| formula | system | method | remark | result |
|---|---|---|---|---|
| SrO-terminated tetragonal SrTiO3(001), hydroxylated with 3.3 two-Sr-bridging OH and 3.3 lattice OH per nm², with ZrCl4 adsorbed | coverage 0.83 per nm², intact | HSE06-D3//r²SCAN+rVV10 | not checked against measurements; the real surface's reconstruction is left out; the surface is metastable, as it has a lower form; a bond of the surface opens | adsorption energy (negative if bound) -4.36 eV |
| TiSi2O6 in the amorphous state | one N2 molecule, at one cell's lowest site, centred 3.01 Å from the nearest atom of the undisturbed glass, closest contact N to O 2.95 Å, at rest | r²SCAN+rVV10 | a learned potential made the glass | harmonic wavenumber of the guest with the glass held still (highest mode) 2490 cm-1; harmonic wavenumber of the guest with the glass held still (2nd highest mode) 130 cm-1; harmonic wavenumber of the guest with the glass held still (3rd highest mode) 110 cm-1; harmonic wavenumber of the guest with the glass held still (4th highest mode) 100 cm-1; harmonic wavenumber of the guest with the glass held still (5th highest mode) 70 cm-1; harmonic wavenumber of the guest with the glass held still (6th highest mode) 40 cm-1 |